When a Ga atom (bonded to 4 O; 3.89 Å from the defect) at an O vacancy holding one H (charge -1; as H on metal; the missing O was bonded to 1 In, 1 Ga and 1 Zn; nearest metals Zn at 1.8 Å, In at 2.4 Å, Ga at 2.8 Å, In at 2.9 Å and Zn at 3.0 Å) in amorphous InGaZnO4 of low density (5.53 g/cm³) is calculated with r²SCAN (remark: such values missed their lab check; a learned potential made the glass; metals trap two of the electrons, and in HSE06 such forms are almost never as stable as charge +1; includes a lasting rearrangement of the glass), the quadrupole coupling C_Q of ⁷¹Ga is -16.0 MHz and the field-gradient asymmetry η is 0.64.
We ran RPBE//rev-vdW-DF2 on *Mo(CO)₃ → *Mo(CO)₂ + *CO on β-Mo₂N(001) (Mo/N-terminated) (remark: the saddle has no imaginary mode on a rigid slab) and found that its activation barrier from the adsorbed reactant is 0.36 eV.
We ran r²SCAN with half a core hole on an O atom (of a hydroxyl; neighbours In at 2.21 Å (which has 6 O), In at 2.25 Å (5 O); H at 0.977 Å; 0.98 Å from the defect) at interstitial H (charge +1; as a hydroxyl; nearest metals Ga at 2.4 Å, In at 2.6 Å, In at 2.7 Å, In at 2.9 Å and In at 3.0 Å) in amorphous In-Ga-Zn oxide (In:Ga:Zn = 1:2:1) (remark: such values missed their lab check; a learned potential made the glass) and found that its shift of the onset of the O K-edge absorption (relative to the same atom without the defect) is 1.45 eV and its shift of the centroid of the O K-edge absorption (relative to the same atom without the defect) is 1.39 eV.
We ran harmonic transition-state theory on r²SCAN+rVV10//rev-vdW-DF2 on O atom transfer from adsorbed OSiO to the Al-terminated RuAl(100) surface, leaving SiO* (remark: the same calculation in rev-vdW-DF2 missed its lab check on barriers) and found that its log10 of the forward rate constant in s⁻¹ (200 °C) is -3.8, its log10 of the forward rate constant in s⁻¹ (300 °C) is -1.0, its log10 of the forward rate constant in s⁻¹ (400 °C) is 1.0 and its log10 of the backward rate constant in s⁻¹ (300 °C, per site at unit coverages) is 8.8.